First-principles data

K<sub>2</sub>SiAsP (Ima2) / r²SCAN / electron band mass: 0.78 m0
Cu<sub>2</sub>InAlO<sub>4</sub> (P2/m) / PBEsol / hole eff. mass (directional harmonic avg.): 1.147 m0 / G<sub>VRH</sub>: 54.75 GPa / isotropic Young's modulus in the Voigt–Reuss–Hill (VRH) scheme: 147.0 GPa / Poisson's ratio ν<sub>H</sub> in the Hill approximation: 0.342 / isotropic aggregate V<sub>P</sub>: 6.231 km s⁻¹
AcCd<sub>2</sub>BiO<sub>6</sub> (R3), biaxially strained by -3.6% in the (0001) plane / PBEsol (remark: doubtful) / hole eff. mass (directional harmonic avg.): 2.958 m0
C<sub>28</sub>H<sub>14</sub>Br<sub>2</sub>N<sub>4</sub> (P-1) / rVV10 / G<sub>VRH</sub>: 5.62 GPa / isotropic Young's modulus in the Voigt–Reuss–Hill (VRH) scheme: 14.99 GPa / Poisson's ratio ν<sub>H</sub> in the Hill approximation: 0.334